Computed values

Zn2SSe (Pmn21) (+1.6% biaxial strain in the (010) plane) was studied in r2SCAN, where its energy relative to the unstrained cell equals 4.288 meV/atom and its mean in-plane stress, positive in tension equals 2.005 GPa. ordered InP$_{0.4}$As$_{0.6}$ (R3m) (biaxial ε$_∥$ = -1.5%, (11-20) plane) was studied in PET-OMAD-S (machine-learned potential), where its energy relative to the unstrained cell equals 4.248 meV/atom and its mean in-plane stress, positive in tension equals -1.673 GPa. Within LDA, ScBa$_2$TaO$_6$ (scandium barium tantalum oxide) (Pmmm) (same cell size and shape as ScPb$_2$TaO$_6$) is found to have an electron effective mass of 0.53 electron masses. Sr2GeCrO6 (P-3m1) was studied in SevenNet-l3i5 (machine-learned potential) (remark: without LO-TO splitting), where its highest zone-center phonon equals 619 cm⁻¹. Within PET-OMAD-S (machine-learned potential), PbSnCSe (P3m1) (remark: doubtful: it includes the strain energy of another functional's geometry) is found to have a formation energy of 0.56 eV per atom. Within PBE, SiO$_2$ (P6$_3$22) (biaxial ε$_∥$ = +2.4%, (0001) plane) is found to have an electron effective mass of 0.57 electron masses. When SiO2 (amorphous) is measured, the electron mass is 0.5 m_e (film, tunnelling effective mass, thermally grown thin oxide, Fowler-Nordheim tunnelling). Within PBEsol, Be$_4$La$_2$YScO$_{10}$ (P1) (-1% strain applied along the [001] axis) is found to have a lattice constant a of 5.131 Å, a lattice constant b of 5.187 Å, a lattice constant c of 7.162 Å, a density of 5.301 g/cm³, a mean distance to the nearest neighbour of 1.754 Å and a shortest distance from O to its first shell of neighbours of 1.583 Å. Within r2SCAN, MgZn2O3 (P63mc) (remark: doubtful: it includes the strain energy of another functional's geometry) is found to have a formation energy of -2.08 eV per atom. ordered CoGe$_{0.25}$Si$_{0.75}$ (R3) (biaxial ε$_∥$ = -0.75%, (0001) plane) was studied in PBE, where its energy relative to the unstrained cell equals 1.601 meV/atom and its mean in-plane stress, positive in tension equals -2.923 GPa. CuSb$_2$GaTe$_5$ (P3m1) (biaxial ε$_∥$ = +2.4%, (0001) plane) was studied in optB88-vdW, where its density of states within about 0.2 eV of the Fermi level equals 0.328 states/eV per atom. Within LDA, LaSr4 (R-3m) is found to have a density of states within about 0.2 eV of the Fermi level of 1.621 states/eV per atom. Within vdW-DF2, ZnGeN$_2$ (R-3m) is found to have an elastic constant C11 of 302.4 GPa, an elastic constant C12 of 91.95 GPa, an elastic constant C13 of 48.18 GPa, an elastic constant C33 of 325.4 GPa and an elastic constant C44 of -12.66 GPa.